formula & space group & theory & remark & result & experiment \\
\hline
InTi$_4$N$_5$ & P$\bar{3}$m1 & r²SCAN & - & atomic volume 10.5 Å³/atom & - \\
rhombohedral GeTe & - & r2SCAN+rVV10 & - & formation energy from the elements -0.04 eV/atom & formation enthalpy -33.5 kJ/mol, or -0.174 eV/atom \\
Co2MnO5(OH) & Pmn21 & r2SCAN+rVV10 & - & elastic shear modulus 146 GPa; Young's modulus of elasticity 362 GPa & - \\
Cu2ZnMn3O8 & P4332 & r2SCAN+rVV10 & - & net magnetic moment μ 0.64 μ_B/atom & - \\
CuHfF$_2$ & I4/mmm & r²SCAN & the magnetic order is undecided & net magnetic moment μ 0.04 μ_B/atom & - \\
Hf$_3$N & P2/m & r²SCAN & - & density 13.41 g/cm^3; cohesive energy (E$_{coh}$) 6.92 eV/atom; DOS at the Fermi level 0.501 per eV per atom & - \\
Ga$_2$SiS$_5$ & Cmc2$_1$ & r2SCAN+rVV10 & - & net magnetic moment μ 0.00 μ_B/atom & - \\
YCoMnF$_7$ & Cc & r2SCAN+U & - & atomic volume 12.4 Å³/atom & - \\
LiAl$_2$O$_3$F & R$\bar{3}$m & r²SCAN & - & net magnetic moment μ 0.00 μ_B/atom & - \\
HfSnWSe$_6$ & P1 & r2SCAN+rVV10 & - & formation energy from the elements -0.82 eV/atom & - \\
Fe$_3$O$_4$ & P2$_1$/m & r2SCAN+U & - & magnetization allowing for noncollinear spins 0.18 T; net magnetization per magnetic atom after relaxation of the spin directions 0.39 Bohr magnetons & - \\
CuAsO3 & Pnna & HSE06 & - & calculated E$_{gap}$ 2.22 eV & - \\